Formula & Functional & Remark & Rate per path of hopping in the second easiest direction (25 °C) [s⁻¹] & Rate per path of hopping in the second easiest direction (100 °C) [s⁻¹] & Rate per path of hopping in the second easiest direction (250 °C) [s⁻¹] & Rate per path of hopping in the second easiest direction (400 °C) [s⁻¹] \\
\hline
P monomer on bare InP(110) & transition-state theory on rev-vdW-DF2 with r2SCAN+rVV10's prefactor & the same calculation in r2SCAN+rVV10 missed its lab check on barriers & 0.026 & 22 & 50000 & 3.6e+06 \\
one adsorbed Ir atom on a (110)-oriented Cu substrate compressed by 1.5% along both in-plane directions & transition-state theory on RPBE with r2SCAN+rVV10's prefactor & not checked against measurements; the adatom is metastable, as it's lower once it enters or rearranges the surface & 1.2e-25 & 4.3e-18 & 1.7e-09 & 9.8e-05 \\
Ru monomer on bare GaN(10$\bar{1}$0) & transition-state theory on r2SCAN+rVV10 & this method missed its lab check on barriers & 7.1e-06 & 0.023 & 240 & 40000 \\